ZrTa5C6 (P-3m1), -2% biaxial strain in the (0001) plane by PET-OMat-S (machine-learned potential) → total energy per atom referenced to zero strain 15.91 meV atom⁻¹, average in-plane stress (tensile positive) -11.42 GPa